Computed values

crystal  space group  system  functional  result
KTeOF3  P21  -  HSE  lattice constant a 6.149 Å; lattice constant b 4.867 Å; lattice constant c 7.900 Å
Rb2Pt3S4  Fmmm, orthorhombic  oxygen substituting for sulfur (O_S), 1 in 16  HSE  lattice constant a 6.389 Å; lattice constant b 10.81 Å; lattice constant c 13.40 Å; mean distance from the doped site to its 3 nearest neighbours 2.097 Å; change in volume per atom -0.879 %
PdGa3Sn  P21/m  -  r²SCAN  lattice constant a 6.365 Å; lattice constant b 3.940 Å; lattice constant c 7.999 Å; density 7.752 g/cm³; mean distance to the nearest neighbour 2.620 Å; β of the conventional cell 111.9 °
Y4ZnAl3  P4/mmm, tetragonal  -  r²SCAN  lattice constant a 3.549 Å; lattice constant c 14.74 Å; density 4.489 g/cm³; mean distance to the nearest neighbour 3.105 Å; shortest distance between two atoms 3.076 Å
Sr2MgAu4Ge3  C222  Ga substituting for Ge (4-fold site), 1 in 9  r²SCAN  lattice constant a 6.315 Å; lattice constant b 6.326 Å; lattice constant c 10.90 Å; mean distance from the doped site to its 4 nearest neighbours 2.666 Å; change in volume per atom 0.148 %
VWCr2  P4/mmm, tetragonal  -  r²SCAN  lattice constant a 4.182 Å; lattice constant c 2.964 Å
K2AuAsS4  P21/m, monoclinic  -  r²SCAN  lattice constant a 6.607 Å; lattice constant b 6.933 Å; lattice constant c 9.564 Å
Ba3Al5  P63/mmc, hexagonal  -  r²SCAN  lattice constant a 6.026 Å; lattice constant c 14.91 Å
AgSb2Te4  R-3m  -  r2SCAN+D3(BJ)  lattice constant a 4.218 Å; lattice constant c 40.64 Å; density 6.857 g/cm³; mean distance to the nearest neighbour 2.968 Å; mean spacing of the layers 13.55 Å
KCd2Zn2As3  R-3m  Se substituting for As (4-fold site), 1 in 12  r²SCAN  lattice constant a 4.299 Å; lattice constant c 36.85 Å; mean distance from the doped site to its 4 nearest neighbours 2.698 Å; change in volume per atom 0.441 %
ordered ReSe0.5Te1.5  P-1, triclinic  -  r2SCAN+rVV10  lattice constant a 6.949 Å; lattice constant b 7.117 Å; lattice constant c 7.159 Å
LiNbFeSn  F-43m, cubic  ruthenium substituting for iron (Ru_Fe), 1 in 8  r²SCAN  lattice constant a 6.144 Å; mean distance from the doped site to its 8 nearest neighbours 2.711 Å; change in volume per atom 1.247 %
Re3Cl8F  Cm, monoclinic  far pair  r2SCAN+rVV10  lattice constant a 14.59 Å; lattice constant b 10.06 Å; lattice constant c 9.073 Å; shortest distance between the two F atoms 4.766 Å
ordered TaWS3.5Te0.5  P3m1, trigonal  phosphorus substituting for sulfur (P_S) (site 5 of 7), 1 in 21  r2SCAN+D3(BJ)  lattice constant a 3.291 Å; mean distance from the doped site to its 3 nearest neighbours 2.444 Å; change in volume per atom -0.120 %
CoHfF6  Fm-3m, cubic  copper substituting for cobalt (Cu_Co), 1 in 4  r²SCAN  lattice constant a 8.025 Å; mean distance from the doped site to its 6 nearest neighbours 2.028 Å; change in volume per atom -0.094 %
InGa2As2Sb  I-4m2, tetragonal  beryllium substituting for gallium (Be_Ga), 1 in 10  r²SCAN  lattice constant a 4.179 Å; lattice constant c 17.94 Å; mean distance from the doped site to its 4 nearest neighbours 2.386 Å; change in volume per atom -1.885 %
Y4CuSn8  Pmm2  Sc substituting for Y (site 3 of 4), 1 in 8  r²SCAN  lattice constant a 4.315 Å; lattice constant b 4.375 Å; lattice constant c 17.21 Å; mean distance from the doped site to its 10 nearest neighbours 3.212 Å; change in volume per atom -1.236 %
Al2NP  Pmc21  C substituting for P, 25% C  r²SCAN  lattice constant a 3.273 Å; lattice constant b 6.033 Å; lattice constant c 5.574 Å; mean distance from the doped site to its 4 nearest neighbours 2.053 Å; change in volume per atom -6.720 %
stannite Cu2HgSnSe4  I-42m  Hf substituting for Sn, 1 in 4  r²SCAN  lattice constant a 5.865 Å; lattice constant c 11.46 Å; mean distance from the doped site to its 4 nearest neighbours 2.536 Å; change in volume per atom -0.203 %
ZrPt6Ag  P4/mmm, tetragonal  -  r²SCAN  lattice constant a 4.007 Å; lattice constant c 7.963 Å; density 17.79 g/cm³; mean distance to the nearest neighbour 2.818 Å; mean distance from Ag to its 12 nearest neighbours 2.835 Å
Nb2VMo  F-43m, cubic  hafnium substituting for vanadium (Hf_V), 1 in 8  r²SCAN  lattice constant a 6.400 Å; mean distance from the doped site to its 8 nearest neighbours 2.845 Å; change in volume per atom 1.527 %
Hg7STe6  I-4m2, tetragonal  -  r²SCAN  lattice constant a 4.600 Å; lattice constant c 45.04 Å
Hg2ZnSeTe2  Cm, monoclinic  -  r²SCAN  lattice constant a 14.67 Å; lattice constant b 4.446 Å; lattice constant c 6.299 Å; density 7.144 g/cm³; mean distance to the nearest neighbour 2.602 Å; β of the conventional cell 115.1 °
Mg3N2  Ia-3  Pb substituting for Mg, 1 in 24  HSE  lattice constant a 10.01 Å; mean distance from the doped site to its 4 nearest neighbours 2.396 Å; change in volume per atom 2.860 %